First-principles data

formula, system, functional, remark, electronic energy of the post-reaction complex with respect to the separated reactants [kJ/mol]
"Zn–O bond scission in Zn(OH)(H₂O)₂–OIn(OH)₂(H₂O) by the HF₂⁻ ion in water (cluster model of In-, Ga-, Zn- or Sn-based oxides like IGZO or ITO)", "3 extra explicit H2O, [etchant] = 1 M, incoming ligand coordinates to the metal first", ωB97M-V/SMD//B3LYP-D4, "this method missed its lab check; includes the metal's uptake of water; the metal may hold too few waters; forms with a further bridge, which can be much lower, were left out", -90.5